Calculated properties

ordered BaTi0.5Zr0.5O3 (P4/mmm), at a pressure of 4.5 GPa
functional: DFT (PBEsol)
remark: doubtful
hole mass (harmonic mean over directions): 1.157 m_e

CdCl2, atomically thin sheet
functional: DFT (PBE)
remark: doubtful
hole mass (harmonic mean over directions): 1.264 m_e

Sb2O5 (P21/c), (100) biaxial strain, ε = -1.6%
functional: DFT (PBEsol)
remark: doubtful: this method may have relaxed the cell to another structure than the given one
hole mass (harmonic mean over directions): 0.951 m_e

ordered PbHf0.5Ti0.5O3 (Pmm2)
functional: PBEsol+U
remark: doubtful
hole mass (harmonic mean over directions): 0.513 m_e

AlSb (F-43m)
functional: DFT (PBE)
hole mass (harmonic mean over directions): 0.163 m_e
experiment: hole mass = 0.4 m_e (mean value)

SnSiO4 (C2), +1.5% uniaxial strain along [010], other dimensions held
functional: DFT (PBEsol)
remark: doubtful
hole mass (harmonic mean over directions): 6.914 m_e

wurtzite AlN (P63mc), at 9 GPa
functional: r²SCAN+D4
hole mass (harmonic mean over directions): 0.700 m_e

ordered ZrNCl0.5Br0.5 (Pmm2)
functional: PBE+D3(BJ)
remark: doubtful
hole mass (harmonic mean over directions): 0.682 m_e